HSE06 on r2SCAN geometries gives an O atom (bonded to 1 In, 1 Ga and 2 Zn; 1.84 Å from the defect) at interstitial H (charge +1; as a hydroxyl; nearest metals Zn at 2.2 Å, Ga at 2.3 Å, In at 2.4 Å, In at 2.6 Å and Zn at 2.7 Å) in glassy InGaZnO4 (remark: such values missed their lab check; a learned potential made the glass) a ¹⁷O C_Q of -2.42 MHz.

PBEsol ΔSCF on r2SCAN+rVV10 geometries gives a Cl atom (in AlCl; bonded to Al) of the adsorbed product of the step O-H* + O-AlMeCl* → (O)2AlCl* + CH4 (earlier: AlMe2Cl monomer binds at O-H and loses Me as CH4) on SiO2 (amorphous, 4.1 surface OH per nm²) (adsorption density 0.69 nm⁻²) (remark: its lab check passed, but had no case like this; one small patch, and a learned potential made the glass; the surface is metastable, as it has a lower form; the product may have lower forms) a Cl 2p3/2 core-electron binding energy (CEBE) from the adsorbate-free substrate's vacuum level on a scale anchored to one measured line of 204.94 eV.